Computed values

[DD-PBE0 on HSE06 geometries] HZO (HfZrO4) (Pc, No. 7), V_{O}-Si_{Hf} complex, polar orthorhombic phase, Hf and Zr in alternate (001) planes, charge +1, spin 1/2, on the O site with 2 Hf and 2 Zr at a mean 2.19 Å, about C1 symmetry, nucleus: Zr with 6 O at 2.06 to 2.27 Å, 3.4 Å from the atom with the most spin (remark: not checked against measurements; this charge is never the stable one): ⁹¹Zr quadrupole coupling constant CQ = 48.7 MHz
[r2SCAN+rVV10 + transition-state theory with a kT/h prefactor] an O vacancy near the interface of amorphous SiO2 on monolayer MoS2, 8.0 Å into the amorphous SiO2 from interface 1, total charge +1, reaction: Si-H-Si → Si-Si + H on a nearby anion (remark: one path at one site in one model; may include a change elsewhere in the stack; the products have a lower arrangement; not checked against measurements): decadic logarithm of the ZPVE-corrected rate constant of the reverse reaction in s⁻¹ at 125 °C = -4.8, decadic logarithm of the ZPVE-corrected rate constant of the reverse reaction in s⁻¹ at 400 °C = 2.7
[LAK on r2SCAN geometries] amorphous In-Zn-O with In:Zn = 2:1, Zn atom (bonded to 4 O; 3.10 Å from the defect) at an O vacancy (charge +2; the missing O was bonded to 3 In; nearest metals In at 2.3 Å, In at 2.3 Å, In at 2.4 Å, Zn at 3.1 Å and In at 3.6 Å) (remark: such values missed their lab check; a learned potential made the glass): ⁶⁷Zn NQCC (C_Q) = 17.2 MHz
[r2SCAN molecular dynamics] chlorine-modified wurtzite ZnO(10-10) (formerly bare, O substituted by 2 Cl, 0.7 per nm²), recoil ejection of ZnCl from the surface, kick along the outward normal to the group ZnCl as a whole with ligands that it shared with its neighbours, which has 2 Zn-O, 1 Zn-Cl and 1 Cl-Zn bonds to the surface and whose Zn lies 1.71 Å below the highest atom, 1.34 nm² cell at 0 K (remark: not checked against measurements; may be off, as the trajectory didn't conserve energy well; the threshold for a recoil of one of its atoms alone could be quite different): recoil ejection threshold for Zn leaving as ZnCl2 = 6.93 eV
[LAK on r2SCAN geometries] amorphous oxide with a metal composition of In:Ga:Zn = 2:1:2, In atom (bonded to 6 O at 2.10 to 2.58 Å), defect-free, quenched sample 6 (remark: such values missed their lab check, which had only other elements; a learned potential made the glass): ¹¹⁵In quadrupole coupling C_Q (eQV_zz/h) = 157 MHz
[binary-encounter-Bethe (BEB) theory on G0W0 levels//ωB97X-D3(BJ)] gaseous Fe(CO)2(NO)2, name: dicarbonyldinitrosyliron (remark: not checked against measurements; spin-contaminated): total cross section for ionization by electron impact at 10 eV = 0.326 Å², total cross section for ionization by electron impact at 12 eV = 0.970 Å², total cross section for ionization by electron impact at 15 eV = 1.87 Å², total cross section for ionization by electron impact at 20 eV = 4.28 Å², total cross section for ionization by electron impact at 30 eV = 9.03 Å², total cross section for ionization by electron impact at 50 eV = 13.8 Å²
[DD-RSH-CAM] MgZn3Se4 (P-43m, No. 215), Ru_{Zn} defect, an ordered alloy: q_max (stable charge states) = 2 e, minimum stable charge state = -1 e
[HSE06] corundum (alumina), Ru_{Al} defect, charge 0, spin 1/2, about C3 symmetry, nucleus: Al with 6 O at 1.84 to 2.02 Å, 2.67 Å from the atom with the most spin (remark: the isotropic part lacks core polarization): a_iso(²⁷Al) = 1.76 MHz, axial part b of the aluminum-27 hyperfine interaction (A∥ = A_iso + 2b) = 0.89 MHz
[LAK on r2SCAN geometries] amorphous In-Ga oxide (In:Ga = 3:1), O atom (bonded to 4 In at 2.11 to 2.58 Å), defect-free, quenched sample 7 (remark: such values missed their lab check; a learned potential made the glass): C_Q (e²qQ/h) of ¹⁷O = 3.26 MHz
[HSE06 on r2SCAN geometries] amorphous In-Zn oxide (In:Zn = 1:3), Zn atom (bonded to 4 O; to 5 O without the defect; 2.65 Å from the defect) at interstitial H (charge -1; as a hydroxyl; nearest metals Zn at 2.5 Å, Zn at 2.6 Å, Zn at 2.7 Å, Zn at 2.7 Å and Zn at 2.8 Å) (remark: such values missed their lab check; a learned potential made the glass; it may ionize in a larger cell; metals trap two of the electrons, and in HSE06 such forms are almost never as stable as charge +1; includes a lasting rearrangement of the glass): ⁶⁷Zn NQCC (C_Q) = 19.7 MHz
[B3LYP-D4/C-PCM] third reaction intermediate for H3PO4-induced rupture of the Si-O bond in a SiF3-OSiH3 cluster representing SiO2, in aqueous solution, 6 further explicit waters, etchant at 1 mol/L, associative path; at this point: adduct: Si–O distance to the leaving group = 1.894 angstrom
[HSE06] near-interface Mo_Al in an a-Al2O3/a-InGa3Zn2O8 stack, 0.0 Å into the amorphous InGa3Zn2O8 from interface 1, at a site bonded to 5 O (remark: one site in one model): net spin moment, q = +3 = 0.00 μ_B, Mo–O bond length, the shortest bond of the Mo atom, in charge state +3 = 1.786 angstrom, Q(Mo) from IAO analysis, charge state +3 = 1.96 e
[r²SCAN] monoclinic hafnium oxide, Zr_{Hf}-Sn_{Hf} complex, charge -2, atom: Sn with 7 O at 2.14 to 2.60 Å, part of the defect: ground-state partial charge on tin from Bader analysis = 1.54 e
[RPBE] platinum dialuminide (PtAl2) (Fm-3m, No. 225), fluorite-type structure, in tension along [211], other stresses relaxed (remark: not checked against measurements; in r2SCAN an instability sets in before the peak): engineering strain corresponding to the ideal tensile strength = 7.8 %
[HSE06] Al4Sb3As (P-43m), Ru on Al's site, an ordered alloy: luminescence band width at room temperature for capture of an electron by the defect with charge +1 = 0.20 eV
[collision-limit rate theory on PW6B95-D3(BJ)//ωB97X-D3(BJ)] the gas-phase protolysis MoH2Cl2 + H2 → MoH3Cl + HCl (remark: the same calculation in ωB97M-V missed its lab check on rates; no saddle was found, and the real rate may be far lower): log10 of an upper bound on the high-pressure-limit rate coefficient in cm³ molecule⁻¹ s⁻¹ at 100 °C = -28.7, log10 of an upper bound on the high-pressure-limit rate coefficient in cm³ molecule⁻¹ s⁻¹ at 200 °C = -24.4, log10 of an upper bound on the high-pressure-limit rate coefficient in cm³ molecule⁻¹ s⁻¹ at 300 °C = -21.6, log10 of an upper bound on the high-pressure-limit rate coefficient in cm³ molecule⁻¹ s⁻¹ at 400 °C = -19.7
[LDA on r2SCAN+rVV10 geometries] a shorted capacitor of polar (Pca21) Hf0.5Zr0.5O2 (111) between Ir(111) electrodes, 6 cation planes thick, ordered alloy, fcc Ir strained to fit the film, abrupt single-domain model, polarization counted from cubic fluorite, with 1/2 F added for each outermost cation at its top interface, polarized away from the top interface (remark: not checked against measurements; includes any change in the interface's reconstruction): energy change from the stoichiometric interface (relative to F2 at 0 K, uncorrected) = -2.68 eV per F added
[r²SCAN] gallium impurity at the (10-12)[1-210] symmetric tilt boundary in hexagonal close-packed ruthenium, most stable site, one solute atom per 0.69 nm²: shortest Ga–Ru interatomic distance involving the solute = 2.55 angstrom, q_Bader of the Ga solute = 0.42 e, Voronoi volume VV of solute Ga = 13.1 Å3
[harmonic transition-state theory on r2SCAN+rVV10//rev-vdW-DF2] CH2CH* dissociation to C2H2* + H* on the CoSi2(110) surface exposing both Co and Si (remark: the same calculation in rev-vdW-DF2 missed its lab check on barriers): log10(kf/s⁻¹) at 200 °C = 7.3, log10(kf/s⁻¹) at 300 °C = 8.2, log10(kf/s⁻¹) at 400 °C = 8.9, log10 of the site-normalized backward rate constant in s⁻¹ at unit coverages, 300 °C = 6.6
[HSE06 on r2SCAN geometries] amorphous oxide with a metal composition of In:Ga:Zn = 3:1:1, O atom (bonded to 1 In and 2 Ga; 2.43 Å from the defect) at an O vacancy (charge +2; the missing O was bonded to 1 In, 1 Ga and 1 Zn; nearest metals In at 2.1 Å, Ga at 2.1 Å, Zn at 2.4 Å, In at 3.2 Å and Ga at 3.3 Å) (remark: such values missed their lab check; a learned potential made the glass): C_Q (e²qQ/h) of ¹⁷O = 5.87 MHz
[r²SCAN] vanadium aluminum carbide (V2AlC) (P6_3/mmc, No. 194), vacancy-mediated migration of Mn, on Al's site, paired with a vacancy of Al (remark: this method missed its lab check; diffusion in real samples may be far faster): Q with thermal equilibrium vacancies (relative to bulk Al) = 4.02 eV
[PBEsol ΔSCF on r2SCAN+rVV10 geometries] bare Ni(111), O atom (in ClMoO2; bonded to Mo, and to 2 Ni of the surface) of reacted MoO2Cl2 (split into ClMoO2 (on Ni) and Cl (on Ni)), coverage 1.20 per nm² (remark: not checked against measurements; other products may be lower): O 1s binding energy shift relative to O bonded to Mo in gas-phase MoO2Cl2 (work function of the adsorbate-free surface added) = -2.65 eV
[HSE06] wurtzite GaN (P63mc), Ca on Ga's site next to interstitial H, charge +1, spin 1/2, about C1 symmetry, nucleus: Ga with 4 N at 1.91 to 1.98 Å, 1.98 Å from the atom with the most spin (remark: the isotropic part lacks core polarization): ⁶⁹Ga principal hyperfine coupling constant (smallest in magnitude) = -81.8 MHz, gallium-69 hyperfine parameter along the principal axis of second-strongest coupling = -86.1 MHz, largest-magnitude principal value of the ⁶⁹Ga hyperfine tensor = -89.6 MHz
[rev-vdW-DF2] clean Mo(110) surface, band of the Mo-N stretch of NH2 bonded to Mo and N (mixed with the skeletal bend at NH bonded to two Mo and N; antisymmetric Mo-N stretch of NH bonded to two Mo and N; one mode per cell) at the reacting site after the step N2H4 → NHNH2* + H* (N2H4 dissociates at a bond to H), 1.1 nm² cell (remark: such values missed their lab check in r2SCAN+rVV10; the product may have lower forms): harmonic frequency = 397 cm-1
[DD-r2SCAN] monoclinic zirconia, Sb_{Zr} defect, net spin 0 μB at charge +1 and 1 μB at charge 0 (remark: one charge is never the lowest (negative U); the host also self-traps holes; such values missed their lab check): PL band width W(0 K) for hole capture by the 0 state = 0.59 eV
[RPBE on rescaled rev-vdW-DF2 geometries] outward diffusion of sulfur at the ε-TaN(10-11) surface with N termination, 1.2 S atoms/nm², from its most stable site 2.15 to 4.3 Å deep to that on the surface (remark: not checked against measurements; the saddle leads to a state with a displaced host atom; not the effective barrier, as the route passes a lower minimum that would trap the atom): ETS − EIS without zero-point energy = 0.53 eV
[PBEsol + transition-state theory with r2SCAN vibrations] osmium monosilicide (OsSi) (Pm-3m, No. 221), Os_{i} defect (remark: the same calculation in r2SCAN missed its lab check on diffusion in compounds; a lower path may exist): log10 Dd (Dd in cm²/s, diffusivity of the defect itself, T = 300 °C) = -8.8
[HSE06] GaAl3P4 (P-43m, No. 215), Na_{Al} defect, an ordered alloy, with the pure elements as reservoirs (remark: not checked against measurements): defect formation energy with EF halfway between the VBM and CBM = 3.60 eV, preferred defect charge q with the electron chemical potential at mid-gap = -2 e, E_form at the VBM (q = +1) = 3.89 eV, E_form at the VBM (q = 0) = 4.25 eV, E_form at the VBM (q = -1) = 4.83 eV, E_form at the VBM (q = -2) = 5.91 eV
[r²SCAN] alpha-quartz silica, Zr_{Si}-Ga_{Si} complex, net spin 2 μB at charge +1 and 1 μB at charge 0, in a metastable form at charge +1 (remark: the same atoms are lower as another defect; one charge would lose its carrier to a band; depends on the cell's size): mass-weighted displacement ΔQ between charge states +1 and 0 = 0.90 amu^½ Å, largest atom displacement on changing charge state, +1/0 = 0.08 angstrom
[DD-PBE0 on HSE06 geometries] zinc blende SiGe, H_{i}-Sn_{Ge} complex, an ordered alloy, charge 0, spin 1/2, about C3v symmetry, nucleus: Si with 4 Ge at 2.40 to 2.41 Å and 1 H at 2.53 Å, 5.93 Å from the atom with the most spin, mean of 3 alike (remark: this charge is never the stable one; sensitive to the k-mesh; the isotropic part lacks core polarization): isotropic hyperfine interaction with the ²⁹Si nucleus = -1.09 MHz, A_dip(²⁹Si) (A∥ = A_iso + 2A_dip) = -3.42 MHz
[LAK on r2SCAN geometries] InGaZnO4 (amorphous, low density, 5.24 g/cm³), Zn atom (bonded to 5 O; 3.66 Å from the defect) at an O vacancy with one H 2.8 Å away (charge -1; as H on metal; the missing O was bonded to 2 Ga and 2 Zn; the metals nearest to the vacant site are Ga at 1.5 Å, Ga at 1.6 Å, Zn at 2.5 Å, Zn at 2.8 Å and Ga at 3.6 Å) (remark: such values missed their lab check; a learned potential made the glass; metals trap two of the electrons, and in HSE06 such forms are almost never as stable as charge +1): ⁶⁷Zn NQCC (C_Q) = 9.6 MHz
[B3LYP-D4/C-PCM] the aqueous oxidation of the Ge-Ge bond of GeH-Ge at a corner of a ten-atom cage cut from germanium and capped with H, as on a (111) face (a cluster model of germanium) by H2O2, 3 further explicit waters, etchant at 1 mol/L, one-step oxidation (remark: this method missed its lab check; B3LYP-D4 and ωB97M-V disagree, so the saddle may be misplaced; ωB97M-V's barriers for Ge and SiGe are far above those from measured etch rates): free energy rise between the two structures that determine the ωB97M-V barrier (25 °C) = 139.5 kJ/mol